First-principles data

With MS-PBEl, we obtain for the point defect Pb_{Al} (next to 10 Al, 1 Mo and 1 Ta) in TaMoCo3Al7 (P1, #1) (1/21 substitution) (remark: doubtful: it includes the strain energy of another functional's geometry) a substitution energy of 1.7 eV. Calculations on K2SiAsP (Ima2) with revTPSS yield a volume of 29 Å³ per atom. With optB86b-vdW, we obtain for L21 ScNi2Al (remark: doubtful: it includes the strain energy of another functional's geometry) a formation energy of -0.7 eV per atom. With DD-r2SCANH, we obtain for the point defect V_{Cs}^× (site 1 of 2) in CsNiF3 (R3m, #160) (30 atoms/cell) (remark: doubtful) a theoretical widest gap near the Fermi level of 4.882 eV. With HSE, we obtain for YScCr2O8(100) (I-4m2, #119) (6.9 Å slab) a net magnetic moment of 0.2 μB per atom. With PBE0, we obtain for the point defect La_{Hf} (site 3 of 3) in Hf3TiO8 (Pm, #6) (1/12 substitution) a theoretical gap between filled and empty levels of 2.802 eV, a net spin moment of the cell of 1 μB and a largest spin moment on one atom of 0.559 μB. Calculations on the (10-10) surface of Sc3Ir2Co (P-3m1) (11.6 Å film) with HSE yield a net magnetic moment of 0.2 μB per atom. With GGA-PBEsol, we obtain for the point defect Sn_{Mg} in Ba2MgGa7 (P-4m2, #115) (1/4 substitution) a density of states within about 0.4 eV of the Fermi level of 0.290 states/eV per atom.